Computed values

the reaction Rh(EtCp)(CO)2* → Rh(EtCp)(CO)* + CO* on Rh(111) precovered with 10.2 O per nm², 1.57 nm² cell by RPBE//rev-vdW-DF2 → Ea,app (from the gas-phase reactant) 0.39 eV, transition-state energy relative to that on the clean surface, both referenced to the gas phase 1.64 eV